DFT results

Crystal	Symmetry	System	Theory	Remark	Result
Al11O15N	P1	N vacancy	r2SCAN with HSE06 band edges	further charges may be stable	number of unpaired electrons per defect of charge +3 0.00; number of unpaired electrons per defect of charge +2 1; number of unpaired electrons per defect of charge +1 0.00; number of unpaired electrons per defect of charge 0 1; number of unpaired electrons per defect of charge -1 0.00
trigonal SrMg2S3	P-3m1, #164	aluminum atom occupying a magnesium lattice site	r2SCAN with HSE06 band edges	further charges may be stable	number of unpaired electrons per defect of charge +1 0.00; number of unpaired electrons per defect of charge 0 1
tetragonal ordered Mg0.5Cd0.5Te	P-4m2, #115	cadmium-on-tellurium antisite	r2SCAN+rVV10 with HSE06 band edges	further charges may be stable	number of unpaired electrons per defect of charge +2 0.00; number of unpaired electrons per defect of charge 0 0.00; number of unpaired electrons per defect of charge -1 1
orthorhombic CuC2N3 (copper(I) dicyanamide)	Cmcm, #63	lithium atom occupying a copper lattice site	r2SCAN+rVV10 with HSE06 band edges	Its formation energy is below zero at every Fermi level, so either the crystal takes up this defect in bulk, or a competing phase that would limit it isn't listed	number of unpaired electrons per defect of charge +1 1; number of unpaired electrons per defect of charge 0 0.00
cubic Sr(NO3)2 (strontium nitrate)	Pa-3, #205	interstitial copper atom	r2SCAN with HSE06 band edges	further charges may be stable	number of unpaired electrons per defect of charge +2 1; number of unpaired electrons per defect of charge +1 0.00; number of unpaired electrons per defect of charge 0 1
Mg3BN3	P4/mmm	B on N's site, site 2g at 0 0 0.33	r2SCAN with HSE06 band edges	further charges may be stable	number of unpaired electrons per defect of charge -1 1; number of unpaired electrons per defect of charge -2 0.00
triclinic Sr4Hf3SnO12	P-1, #2	strontium vacancy, Wyckoff 2i, at 0.5 0.03 0.25 in direct coordinates	r2SCAN with HSE06 band edges	further charges may be stable	number of unpaired electrons per defect of charge +3 1; number of unpaired electrons per defect of charge +2 0.00; number of unpaired electrons per defect of charge -1 1; number of unpaired electrons per defect of charge -2 0.00
Ca6SnO8	Fm-3m	interstitial Sn	r2SCAN with HSE06 band edges	-	number of unpaired electrons per defect of charge +4 0.00; number of unpaired electrons per defect of charge +2 0.00; number of unpaired electrons per defect of charge 0 0.00; number of unpaired electrons per defect of charge -1 1
tausonite (strontium titanate)	-	cobalt atom occupying a strontium lattice site	r2SCAN with HSE06 band edges	The perfect crystal gains by a distortion that a defect or a carrier set off in another calculation, so it is probably unstable at 0 K, and these numbers are for the undistorted form	number of unpaired electrons per defect of charge +3 2; number of unpaired electrons per defect of charge 0 3; number of unpaired electrons per defect of charge -1 2
tetragonal Ga2SiS	I-42d, #122	silicon self-interstitial	r2SCAN with HSE06 band edges	-	number of unpaired electrons per defect of charge +2 0.00; number of unpaired electrons per defect of charge +1 1; number of unpaired electrons per defect of charge 0 0.00; number of unpaired electrons per defect of charge -1 1; number of unpaired electrons per defect of charge -2 0.00
M'-lutetium tantalate	-	tantalum-on-lutetium antisite	r2SCAN with HSE06 band edges	-	number of unpaired electrons per defect of charge +2 0.00; number of unpaired electrons per defect of charge +1 1; number of unpaired electrons per defect of charge 0 2; number of unpaired electrons per defect of charge -1 1; number of unpaired electrons per defect of charge -2 0.00; number of unpaired electrons per defect of charge -3 1
orthorhombic ScAsS3	Pnma, #62	selenium atom occupying an arsenic lattice site	r2SCAN+rVV10 with HSE06 band edges	-	number of unpaired electrons per defect of charge +1 0.00; number of unpaired electrons per defect of charge 0 1; number of unpaired electrons per defect of charge -1 0.00
Tl3SbS3	R3m	S vacancy	r2SCAN+rVV10 with HSE06 band edges	further charges may be stable	number of unpaired electrons per defect of charge +2 0.00; number of unpaired electrons per defect of charge +1 1; number of unpaired electrons per defect of charge 0 0.00
rhombohedral Ti3W(PO4)6	R3, #146	titanium vacancy, Wyck. 3a, frac. coords. 0 0 0.22	r2SCAN with HSE06 band edges	further charges may be stable	number of unpaired electrons per defect of charge +3 1; number of unpaired electrons per defect of charge +2 0.00; number of unpaired electrons per defect of charge +1 1; number of unpaired electrons per defect of charge 0 4; number of unpaired electrons per defect of charge -1 3; number of unpaired electrons per defect of charge -3 1
La3ONS2	C2/m	N on S's site, site 4i at 0.21 0 0.16	r2SCAN with HSE06 band edges	further charges may be stable	number of unpaired electrons per defect of charge 0 1; number of unpaired electrons per defect of charge -1 0.00
SrCa3Hf4O12	Pm	Ce on Ca's site, site 1b at 0.98 0.5 0.91	r2SCAN with HSE06 band edges	-	number of unpaired electrons per defect of charge +2 0.00; number of unpaired electrons per defect of charge +1 1; number of unpaired electrons per defect of charge 0 2